Relaxed structures from a DFT study of the aqueous cleavage of the Si-O bond of Si(OSiH3)2(SiH3)-OSiH3 (a cluster model of silicon's native oxide) by HF with H3O⁺; 3 further explicit waters, its parts already together

They can include metastable forms and fragments. Learned potentials proposed many of the starting structures.

The reactants' complex (1 F, 22 H, 7 O and 5 Si atoms, charge +1, singlet), relaxed in B3LYP-D4 in a continuum of water:
35
pbc="F F F"
Si 2.774 -0.41 -1.61
O 1.384 -0.57 -0.703
Si -0.096 -1.288 -0.757
Si -0.267 -2.844 -2.491
O -1.191 -0.074 -0.949
Si -2.784 0.223 -0.553
O -0.379 -1.972 0.689
Si 0.172 -2.697 2.066
F -1.788 3.052 1.842
O 1.409 1.087 1.59
O 0.402 3.178 0.426
O -0.098 2.374 -1.916
O -0.969 1.09 2.933
H 2.914 -1.597 -2.484
H 3.905 -0.312 -0.664
H 2.673 0.82 -2.427
H 0.683 -3.962 -2.263
H 0.04 -2.194 -3.791
H -1.654 -3.373 -2.52
H -2.98 0.025 0.9
H -3.652 -0.707 -1.31
H -3.063 1.622 -0.936
H -0.003 -4.163 1.942
H -0.625 -2.186 3.203
H 1.605 -2.373 2.259
H -1.483 2.18 2.335
H -0.478 3.25 0.896
H 1.524 0.429 0.872
H 2.25 1.12 2.073
H 0.215 2.875 -0.556
H 0.888 2.41 0.885
H 0.704 2.279 -2.455
H -0.424 1.463 -1.762
H -0.094 0.935 2.496
H -1.513 0.309 2.741
